Calculated properties

r2SCAN gives γ-SnF$_{2}$ a n (E ⊥ c) of 1.793 and a n$_{c}$ of 1.806.
r2SCAN gives GaAlTe2 [P-6m2] a n (E ⊥ c) of 2.916 and a n$_{c}$ of 2.524.